Relaxed structures from a DFT study of CH3CH(CH3)NCCH3 adsorbed on Al-terminated Ni2Al3(10-11)

They can include metastable forms and reference structures, such as a clean host or a free molecule. Learned potentials proposed many of the starting structures, and made any amorphous part.

A slab (Al60C5H10NNi30), relaxed in rev-vdW-DF2 with the first 50 atoms held:
106
Lattice="11.7163 0 0 -5.5533 10.3166 0 0 0 25" pbc="T T F"
Al 5.361 1.13 6
Al 1.908 3.193 6
Al -1.546 5.256 6
Al 6.716 7.32 6
Al 3.262 9.383 6
Al 2.685 0.572 6.107
Al 8.154 1.882 6.054
Al -0.769 2.635 6.107
Al 4.7 3.946 6.054
Al 7.493 4.698 6.107
Al 1.246 6.009 6.054
Al 4.039 6.762 6.107
Al -2.208 8.072 6.054
Al 0.585 8.825 6.107
Al 6.055 10.136 6.054
Ni 9.837 0.777 7.418
Ni 6.383 2.841 7.418
Ni 2.929 4.904 7.418
Ni -0.524 6.967 7.418
Ni -3.978 9.031 7.418
Ni 7.162 0.221 7.528
Ni 3.708 2.284 7.528
Ni 0.254 4.348 7.528
Ni -3.2 6.411 7.528
Ni 5.063 8.474 7.528
Al 2.598 0.427 8.839
Al -0.856 2.49 8.839
Al 7.407 4.553 8.839
Al 3.953 6.617 8.839
Al 0.499 8.68 8.839
Al 5.391 1.179 8.892
Al 8.184 1.932 8.946
Al 1.937 3.243 8.892
Al 4.73 3.995 8.946
Al -1.517 5.306 8.892
Al 1.276 6.059 8.946
Al 6.746 7.369 8.892
Al -2.178 8.122 8.946
Al 3.292 9.433 8.892
Al 6.085 10.185 8.946
Ni 7.074 0.074 10.257
Ni 3.62 2.138 10.257
Ni 0.166 4.201 10.257
Ni -3.287 6.264 10.257
Ni 4.975 8.328 10.257
Ni 0.945 1.582 10.366
Ni 9.207 3.645 10.366
Ni 5.753 5.708 10.366
Ni 2.299 7.771 10.366
Ni -1.155 9.835 10.366
Al -2.259 7.982 11.617
Al 6.006 10.052 11.625
Al 2.603 0.438 11.684
Al 8.097 1.781 11.691
Al -0.834 2.526 11.698
Al 4.661 3.849 11.651
Al 7.405 4.558 11.716
Al 1.191 5.934 11.655
Al 3.96 6.641 11.722
Al 0.529 8.727 11.745
Al 5.418 1.208 11.794
Al 1.969 3.29 11.759
Al -1.5 5.341 11.768
Al 6.764 7.402 11.767
Al 3.327 9.48 11.754
Ni 9.915 0.888 13.191
Ni 0.858 1.412 13.152
Ni 9.11 3.484 13.181
Ni 5.628 5.526 13.196
Ni -3.963 9.115 13.245
Ni -1.273 9.625 13.156
Ni 6.454 2.873 13.323
Ni 2.987 4.979 13.274
Ni -0.498 7.022 13.261
Ni 2.162 7.618 13.253
Al 2.726 0.622 14.413
Al 4.567 3.667 14.436
Al 1.095 5.738 14.44
Al -2.431 7.757 14.361
Al 3.242 9.425 14.43
Al 5.88 9.923 14.403
Al 5.34 1.068 14.523
Al -0.725 2.657 14.469
Al 1.904 3.165 14.46
Al 7.524 4.786 14.467
Al -1.545 5.211 14.484
Al 4.041 6.822 14.498
Al 6.64 7.332 14.471
Al 8.145 1.785 14.607
Al 0.499 8.753 14.564
C 7.74 0.231 15.821
N 0.71 10.188 15.888
H -1.981 9.838 16.803
H 9.587 0.286 16.932
H -1.022 8.34 17.02
C 8.529 0.036 17.119
H 4.634 1.772 17.297
C 0.131 10.182 17.274
C -1.16 9.376 17.376
H 2.961 9.31 17.491
H 6.378 1.908 17.639
C 5.485 1.287 17.804
H 8.196 0.687 17.947
H 0.867 9.673 17.916
H -1.479 9.326 18.428
H 5.271 1.269 18.884

A slab (Al60C5H10NNi30), relaxed in rev-vdW-DF2 with the first 50 atoms held:
106
Lattice="11.7163 0 0 -5.5533 10.3166 0 0 0 25" pbc="T T F"
Al 5.361 1.13 6
Al 1.908 3.193 6
Al -1.546 5.256 6
Al 6.716 7.32 6
Al 3.262 9.383 6
Al 2.685 0.572 6.107
Al 8.154 1.882 6.054
Al -0.769 2.635 6.107
Al 4.7 3.946 6.054
Al 7.493 4.698 6.107
Al 1.246 6.009 6.054
Al 4.039 6.762 6.107
Al -2.208 8.072 6.054
Al 0.585 8.825 6.107
Al 6.055 10.136 6.054
Ni 9.837 0.777 7.418
Ni 6.383 2.841 7.418
Ni 2.929 4.904 7.418
Ni -0.524 6.967 7.418
Ni -3.978 9.031 7.418
Ni 7.162 0.221 7.528
Ni 3.708 2.284 7.528
Ni 0.254 4.348 7.528
Ni -3.2 6.411 7.528
Ni 5.063 8.474 7.528
Al 2.598 0.427 8.839
Al -0.856 2.49 8.839
Al 7.407 4.553 8.839
Al 3.953 6.617 8.839
Al 0.499 8.68 8.839
Al 5.391 1.179 8.892
Al 8.184 1.932 8.946
Al 1.937 3.243 8.892
Al 4.73 3.995 8.946
Al -1.517 5.306 8.892
Al 1.276 6.059 8.946
Al 6.746 7.369 8.892
Al -2.178 8.122 8.946
Al 3.292 9.433 8.892
Al 6.085 10.185 8.946
Ni 7.074 0.074 10.257
Ni 3.62 2.138 10.257
Ni 0.166 4.201 10.257
Ni -3.287 6.264 10.257
Ni 4.975 8.328 10.257
Ni 0.945 1.582 10.366
Ni 9.207 3.645 10.366
Ni 5.753 5.708 10.366
Ni 2.299 7.771 10.366
Ni -1.155 9.835 10.366
Al 8.093 1.795 11.645
Al 4.648 3.851 11.627
Al 1.192 5.917 11.618
Al -2.252 7.992 11.649
Al 2.613 0.448 11.726
Al -0.849 2.493 11.713
Al 7.425 4.585 11.69
Al 3.962 6.622 11.68
Al 0.515 8.711 11.722
Al 5.982 10.049 11.654
Al 5.413 1.209 11.819
Al 1.958 3.274 11.76
Al -1.495 5.339 11.766
Al 6.771 7.418 11.756
Al 3.292 9.463 11.823
Ni 5.647 5.549 13.142
Ni 0.836 1.385 13.191
Ni 6.423 2.967 13.185
Ni 9.108 3.477 13.177
Ni 2.99 4.956 13.243
Ni 2.187 7.568 13.151
Ni 9.855 0.836 13.303
Ni -0.491 7.015 13.256
Ni -3.945 9.111 13.271
Ni -1.228 9.656 13.256
Al 8.009 1.73 14.412
Al 4.6 3.724 14.423
Al 7.499 4.752 14.448
Al 1.076 5.675 14.366
Al 4.062 6.797 14.415
Al -2.38 7.801 14.422
Al 2.696 0.577 14.515
Al -0.718 2.695 14.464
Al 1.953 3.129 14.46
Al -1.581 5.228 14.484
Al 6.679 7.305 14.456
Al 0.587 8.74 14.479
Al 5.886 9.895 14.461
Al 5.32 1.167 14.594
Al 3.253 9.316 14.613
C 6.903 0.727 15.797
N 1.702 9.566 15.883
H 1.711 6.855 16.776
H 6.917 2.592 16.888
C 7.119 1.524 17.086
H 3.277 7.637 17.137
H -0.437 8.125 17.108
C 1.558 8.985 17.259
C 2.209 7.615 17.404
H 8.156 1.461 17.471
H -0.436 9.869 17.48
C 0.085 8.92 17.672
H 6.448 1.235 17.916
H 2.087 9.663 17.949
H 2.123 7.278 18.449
H -0.008 8.68 18.742

A slab (Al60C5H10NNi30), relaxed in rev-vdW-DF2 with the first 50 atoms held:
106
Lattice="11.7163 0 0 -5.5533 10.3166 0 0 0 25" pbc="T T F"
Al 5.361 1.13 6
Al 1.908 3.193 6
Al -1.546 5.256 6
Al 6.716 7.32 6
Al 3.262 9.383 6
Al 2.685 0.572 6.107
Al 8.154 1.882 6.054
Al -0.769 2.635 6.107
Al 4.7 3.946 6.054
Al 7.493 4.698 6.107
Al 1.246 6.009 6.054
Al 4.039 6.762 6.107
Al -2.208 8.072 6.054
Al 0.585 8.825 6.107
Al 6.055 10.136 6.054
Ni 9.837 0.777 7.418
Ni 6.383 2.841 7.418
Ni 2.929 4.904 7.418
Ni -0.524 6.967 7.418
Ni -3.978 9.031 7.418
Ni 7.162 0.221 7.528
Ni 3.708 2.284 7.528
Ni 0.254 4.348 7.528
Ni -3.2 6.411 7.528
Ni 5.063 8.474 7.528
Al 2.598 0.427 8.839
Al -0.856 2.49 8.839
Al 7.407 4.553 8.839
Al 3.953 6.617 8.839
Al 0.499 8.68 8.839
Al 5.391 1.179 8.892
Al 8.184 1.932 8.946
Al 1.937 3.243 8.892
Al 4.73 3.995 8.946
Al -1.517 5.306 8.892
Al 1.276 6.059 8.946
Al 6.746 7.369 8.892
Al -2.178 8.122 8.946
Al 3.292 9.433 8.892
Al 6.085 10.185 8.946
Ni 7.074 0.074 10.257
Ni 3.62 2.138 10.257
Ni 0.166 4.201 10.257
Ni -3.287 6.264 10.257
Ni 4.975 8.328 10.257
Ni 0.945 1.582 10.366
Ni 9.207 3.645 10.366
Ni 5.753 5.708 10.366
Ni 2.299 7.771 10.366
Ni -1.155 9.835 10.366
Al 8.093 1.794 11.646
Al 4.648 3.851 11.627
Al 1.192 5.917 11.618
Al -2.252 7.992 11.648
Al 2.613 0.448 11.726
Al -0.849 2.493 11.713
Al 7.425 4.585 11.69
Al 3.962 6.622 11.68
Al 0.515 8.711 11.722
Al 5.982 10.049 11.654
Al 5.413 1.208 11.819
Al 1.958 3.274 11.76
Al -1.495 5.339 11.766
Al 6.771 7.418 11.756
Al 3.292 9.463 11.823
Ni 5.647 5.549 13.142
Ni 0.835 1.385 13.192
Ni 6.423 2.967 13.185
Ni 9.108 3.477 13.177
Ni 2.99 4.955 13.243
Ni 2.187 7.568 13.152
Ni 9.854 0.836 13.304
Ni -0.492 7.015 13.256
Ni -3.946 9.111 13.27
Ni -1.229 9.656 13.255
Al 8.008 1.73 14.415
Al 4.6 3.724 14.423
Al 7.499 4.752 14.448
Al 1.075 5.675 14.366
Al 4.062 6.798 14.414
Al -2.38 7.801 14.422
Al 2.696 0.577 14.515
Al -0.718 2.695 14.464
Al 1.953 3.128 14.46
Al -1.581 5.228 14.483
Al 6.679 7.305 14.457
Al 0.586 8.74 14.479
Al 5.885 9.894 14.46
Al 5.319 1.166 14.593
Al 3.251 9.316 14.614
C 6.901 0.725 15.798
N 1.7 9.565 15.884
H 1.721 6.852 16.779
H 6.91 2.59 16.889
C 7.109 1.522 17.089
H 3.282 7.644 17.138
H -0.434 8.109 17.105
C 1.556 8.982 17.26
C 2.214 7.616 17.406
H 8.144 1.458 17.48
H -0.446 9.852 17.479
C 0.082 8.907 17.67
H 6.431 1.233 17.913
H 2.078 9.663 17.951
H 2.131 7.281 18.451
H -0.011 8.665 18.74

A slab (Al60C5H10NNi30), relaxed in rev-vdW-DF2 with the first 50 atoms held:
106
Lattice="11.7163 0 0 -5.5533 10.3166 0 0 0 25" pbc="T T F"
Al 5.361 1.13 6
Al 1.908 3.193 6
Al -1.546 5.256 6
Al 6.716 7.32 6
Al 3.262 9.383 6
Al 2.685 0.572 6.107
Al 8.154 1.882 6.054
Al -0.769 2.635 6.107
Al 4.7 3.946 6.054
Al 7.493 4.698 6.107
Al 1.246 6.009 6.054
Al 4.039 6.762 6.107
Al -2.208 8.072 6.054
Al 0.585 8.825 6.107
Al 6.055 10.136 6.054
Ni 9.837 0.777 7.418
Ni 6.383 2.841 7.418
Ni 2.929 4.904 7.418
Ni -0.524 6.967 7.418
Ni -3.978 9.031 7.418
Ni 7.162 0.221 7.528
Ni 3.708 2.284 7.528
Ni 0.254 4.348 7.528
Ni -3.2 6.411 7.528
Ni 5.063 8.474 7.528
Al 2.598 0.427 8.839
Al -0.856 2.49 8.839
Al 7.407 4.553 8.839
Al 3.953 6.617 8.839
Al 0.499 8.68 8.839
Al 5.391 1.179 8.892
Al 8.184 1.932 8.946
Al 1.937 3.243 8.892
Al 4.73 3.995 8.946
Al -1.517 5.306 8.892
Al 1.276 6.059 8.946
Al 6.746 7.369 8.892
Al -2.178 8.122 8.946
Al 3.292 9.433 8.892
Al 6.085 10.185 8.946
Ni 7.074 0.074 10.257
Ni 3.62 2.138 10.257
Ni 0.166 4.201 10.257
Ni -3.287 6.264 10.257
Ni 4.975 8.328 10.257
Ni 0.945 1.582 10.366
Ni 9.207 3.645 10.366
Ni 5.753 5.708 10.366
Ni 2.299 7.771 10.366
Ni -1.155 9.835 10.366
Al 8.096 1.795 11.628
Al -2.257 7.996 11.648
Al 5.992 10.042 11.625
Al 2.613 0.45 11.711
Al -0.85 2.513 11.697
Al 4.654 3.847 11.656
Al 7.427 4.581 11.691
Al 1.204 5.905 11.652
Al 3.955 6.625 11.713
Al 0.509 8.703 11.722
Al 5.406 1.212 11.824
Al 1.967 3.26 11.809
Al -1.488 5.353 11.757
Al 6.766 7.405 11.766
Al 3.307 9.467 11.757
Ni 0.811 1.387 13.139
Ni 9.85 0.85 13.241
Ni 6.474 2.94 13.196
Ni 9.121 3.47 13.156
Ni 5.657 5.545 13.176
Ni 2.182 7.586 13.181
Ni 2.98 4.947 13.299
Ni -0.467 7.037 13.271
Ni -3.952 9.086 13.259
Ni -1.275 9.684 13.256
Al 2.622 0.553 14.447
Al 7.998 1.676 14.421
Al 7.551 4.749 14.444
Al -2.374 7.772 14.415
Al 5.859 9.863 14.394
Al -0.761 2.633 14.466
Al 4.647 3.767 14.451
Al -1.513 5.2 14.456
Al 1.132 5.772 14.462
Al 4.06 6.822 14.469
Al 6.69 7.292 14.484
Al 0.596 8.851 14.505
Al 3.203 9.381 14.456
Al 5.402 1.12 14.605
Al 1.835 3.173 14.561
N 2.789 1.946 15.821
C 4.261 2.305 15.823
H 1.059 1.243 16.688
H 5.94 3.034 16.959
H -2.814 9.762 16.983
C 2.066 1.525 17.067
C 4.879 2.786 17.137
H 4.401 3.697 17.543
H 1.48 3.562 17.571
C 2.662 0.272 17.712
H 4.874 2.03 17.941
H 3.664 0.449 18.124
C 1.831 2.65 18.079
H -3.542 10.243 18.53
H 2.732 2.894 18.654
H 1.05 2.341 18.79

A slab (Al60C5H10NNi30), relaxed in rev-vdW-DF2 with the first 50 atoms held:
106
Lattice="11.7163 0 0 -5.5533 10.3166 0 0 0 25" pbc="T T F"
Al 5.361 1.13 6
Al 1.908 3.193 6
Al -1.546 5.256 6
Al 6.716 7.32 6
Al 3.262 9.383 6
Al 2.685 0.572 6.107
Al 8.154 1.882 6.054
Al -0.769 2.635 6.107
Al 4.7 3.946 6.054
Al 7.493 4.698 6.107
Al 1.246 6.009 6.054
Al 4.039 6.762 6.107
Al -2.208 8.072 6.054
Al 0.585 8.825 6.107
Al 6.055 10.136 6.054
Ni 9.837 0.777 7.418
Ni 6.383 2.841 7.418
Ni 2.929 4.904 7.418
Ni -0.524 6.967 7.418
Ni -3.978 9.031 7.418
Ni 7.162 0.221 7.528
Ni 3.708 2.284 7.528
Ni 0.254 4.348 7.528
Ni -3.2 6.411 7.528
Ni 5.063 8.474 7.528
Al 2.598 0.427 8.839
Al -0.856 2.49 8.839
Al 7.407 4.553 8.839
Al 3.953 6.617 8.839
Al 0.499 8.68 8.839
Al 5.391 1.179 8.892
Al 8.184 1.932 8.946
Al 1.937 3.243 8.892
Al 4.73 3.995 8.946
Al -1.517 5.306 8.892
Al 1.276 6.059 8.946
Al 6.746 7.369 8.892
Al -2.178 8.122 8.946
Al 3.292 9.433 8.892
Al 6.085 10.185 8.946
Ni 7.074 0.074 10.257
Ni 3.62 2.138 10.257
Ni 0.166 4.201 10.257
Ni -3.287 6.264 10.257
Ni 4.975 8.328 10.257
Ni 0.945 1.582 10.366
Ni 9.207 3.645 10.366
Ni 5.753 5.708 10.366
Ni 2.299 7.771 10.366
Ni -1.155 9.835 10.366
Al 8.1 1.817 11.638
Al 1.209 5.927 11.644
Al -2.245 7.989 11.636
Al 2.625 0.466 11.732
Al -0.849 2.509 11.704
Al 1.952 3.297 11.736
Al 4.642 3.841 11.683
Al 7.415 4.568 11.711
Al 3.97 6.661 11.744
Al 6.787 7.405 11.743
Al 0.515 8.693 11.715
Al 6.001 10.048 11.651
Al 5.429 1.218 11.761
Al -1.489 5.345 11.779
Al 3.305 9.49 11.762
Ni 0.843 1.395 13.188
Ni 9.097 3.453 13.223
Ni 3.015 4.953 13.221
Ni 5.628 5.542 13.163
Ni 2.191 7.583 13.243
Ni -3.938 9.102 13.239
Ni -1.272 9.648 13.205
Ni 9.886 0.876 13.266
Ni 6.401 2.952 13.305
Ni -0.456 7.05 13.286
Al 5.207 1.213 14.436
Al 7.92 1.538 14.376
Al -0.67 2.737 14.44
Al 2.038 3.112 14.4
Al 7.535 4.81 14.437
Al 1.106 5.663 14.394
Al 6.644 7.329 14.421
Al -2.397 7.768 14.397
Al 0.654 8.981 14.448
Al 2.658 0.535 14.532
Al -1.545 5.236 14.488
Al 3.313 9.335 14.451
Al 5.913 9.902 14.452
Al 3.999 6.716 14.621
Al 4.652 3.894 14.713
N 4.555 4.693 16.549
C 4.143 5.939 16.494
H 6.052 2.396 17.073
H 3.491 2.309 17.421
H 6.946 3.871 17.526
H 3.403 7.705 17.47
C 3.86 6.741 17.737
C 6.101 3.22 17.801
C 4.791 4.002 17.841
C 3.599 3.104 18.175
H 2.66 3.678 18.198
H 4.793 6.962 18.286
H 3.186 6.215 18.433
H 4.883 4.772 18.623
H 6.307 2.787 18.791
H 3.745 2.632 19.159
